[HSE06] orthorhombic Sn5In (#65) (remark: doubtful): density of electronic states g(E) within roughly 0.2 eV on either side of the Fermi level = 0.412 states/eV per atom
[PBEsol] monoclinic Ni2Pd3(010) (#15), 13.1 Å thick layer: density of electronic states g(E) within roughly 0.2 eV on either side of the Fermi level = 1.616 states/eV per atom, spin polarization P close to the Fermi level = -73.42 %, largest on-site spin moment = 0.958 μB
[r²SCAN+SOC] monoclinic Al2PdPt8(001) (#12), 5.9 Å thick layer: density of electronic states g(E) within roughly 0.2 eV on either side of the Fermi level = 0.795 states/eV per atom
[HISS] tetragonal Y5P4S(110) (#87), 12.5 Å thick layer: density of electronic states g(E) within roughly 0.2 eV on either side of the Fermi level = 0.162 states/eV per atom
[MS1] L12 AlPt3(311), 7.0 Å thick layer: density of electronic states g(E) within roughly 0.2 eV on either side of the Fermi level = 0.689 states/eV per atom
[mBEEF] cubic AlCuPtMn (#216): density of electronic states g(E) within roughly 0.2 eV on either side of the Fermi level = 0.369 states/eV per atom, avg. Fermi velocity vF = 7.806 10⁵ m/s, spin polarization P close to the Fermi level = -18.04 %, largest on-site spin moment = 3.900 μB
[PBEsol] LaY4Au5, (110) film, about 10 Å thick, with Ag for the outermost Au (remark: doubtful): density of electronic states g(E) within roughly 0.2 eV on either side of the Fermi level = 0.952 states/eV per atom
[OFR2] Heusler SnPd2Tm: density of electronic states g(E) within roughly 0.2 eV on either side of the Fermi level = 2.403 states/eV per atom, avg. Fermi velocity vF = 1.534 10⁵ m/s, spin polarization P close to the Fermi level = -81.65 %, largest on-site spin moment = 1.499 μB
[r²SCAN+SOC] hexagonal Pt2YbB(11-20) (#180), 6.2 Å thick layer (remark: doubtful): density of electronic states g(E) within roughly 0.2 eV on either side of the Fermi level = 3.888 states/eV per atom
[r2SCAN] tetragonal Mn2NbZr(110) (#123), 6.5 Å thick layer: density of electronic states g(E) within roughly 0.2 eV on either side of the Fermi level = 0.756 states/eV per atom, spin polarization P close to the Fermi level = -32.01 %, largest on-site spin moment = 2.949 μB
[HSE06] tetragonal Pt2Ta (#139): density of electronic states g(E) within roughly 0.2 eV on either side of the Fermi level = 0.303 states/eV per atom, avg. Fermi velocity vF = 6.468 10⁵ m/s
[HISS] monoclinic Pd8SbSe2(100) (#12), 13.9 Å thick layer: density of electronic states g(E) within roughly 0.2 eV on either side of the Fermi level = 0.303 states/eV per atom